Computed values

formula & symmetry & system & functional & remark & result \\
\hline
Zr2Pd9Ga & P4/mmm & - & DFT-HSE06 & - & N(E) within ~0.4 eV of EF 0.171 states/eV per atom \\
ordered Hf₀.₅Zr₀.₂₅Ti₀.₂₅N & #99 & - & DFT-r2SCAN & - & N(E) within ~0.4 eV of EF 0.356 states/eV per atom \\
Chevrel-phase SrMo₆Se₈ & - & Te_Se (3-fold site), sublattice concentration 1/16 & HSE12s & - & N(E) within ~0.4 eV of EF 0.305 states/eV per atom \\
ZrNi₆Pt₂ & #71 & - & N12 & - & N(E) within ~0.4 eV of EF 1.307 states/eV per atom \\
Ta₃CrAl₂C₂ & #156 & neutral Al_Ta (site 3 of 3), 32 atoms per supercell & DFT (LDA) & - & N(E) within ~0.4 eV of EF 0.464 states/eV per atom \\
Ti2Ir2Co2ZnGa & P-4m2 & - & N12 & - & N(E) within ~0.4 eV of EF 0.485 states/eV per atom; DOS spin polarization near EF 37.65 %; maximum site-projected spin moment 0.546 μB \\
Pt₂B & #194 & Hf_Pt, Hf doping level: 25% & WC & - & N(E) within ~0.4 eV of EF 0.612 states/eV per atom \\
Hf₅Sn₄ & #193 & neutral V_Sn (8-fold site), 36 atoms per supercell & DFT-r2SCAN & - & N(E) within ~0.4 eV of EF 0.508 states/eV per atom \\
RhNiP & #157 & - & r²SCAN+SOC & - & N(E) within ~0.4 eV of EF 0.435 states/eV per atom \\
RuCu₃Al₆ & #156 & Pb_Al (site 1 of 6), sublattice concentration 1/18 & rSCAN & - & N(E) within ~0.4 eV of EF 0.208 states/eV per atom \\
CaRhAl₁₁ & #2 & neutral Alᵢ, 26 atoms per supercell & r²SCAN-L & - & N(E) within ~0.4 eV of EF 0.389 states/eV per atom \\
TaRhCo₄ & #216 & - & optB86b-vdW & - & N(E) within ~0.4 eV of EF 1.392 states/eV per atom; DOS spin polarization near EF -54.37 %; maximum site-projected spin moment 1.350 μB \\
Ca₂Zn₄AlGe₃ & #115 & Si_Ge (5-fold site), sublattice concentration 1/12 & DFT-PBEsol & - & N(E) within ~0.4 eV of EF 0.199 states/eV per atom \\
Ta₂Ru & #69 & - & DFT-HSE06 & doubtful: the average over energy may be far from the value at the Fermi level itself, and can even change the other way & N(E) within ~0.4 eV of EF 0.568 states/eV per atom \\
Fe₃CoPdNi₃ & #25 & - & DFT-PBEsol & - & N(E) within ~0.4 eV of EF 0.914 states/eV per atom; DOS spin polarization near EF -45.37 %; maximum site-projected spin moment 2.852 μB \\
PtSnTe & #29 & neutral Pt_Te, 24 atoms per supercell & DFT-PBEsol & - & N(E) within ~0.4 eV of EF 0.206 states/eV per atom \\